Calculated properties

ωB97M-V//ωB97X-D3(BJ) predicts that the gas-phase dissociative electron attachment e⁻ + AlMe2(SMe) → AlMe2⁻ + SMe (remark: not checked against measurements) has a thermochemical threshold energy at 0 K of 3.08 eV.

B2GP-PLYP-D3(BJ)//ωB97X-D3(BJ) gives the gas-phase dissociative electron attachment e⁻ + ZnCl2(NCMe) → ZnCl(NCMe)⁻ (as loosely held pieces) + Cl (NCMe: acetonitrile) (remark: not checked against measurements) a thermochemical threshold energy at 0 K of 2.37 eV.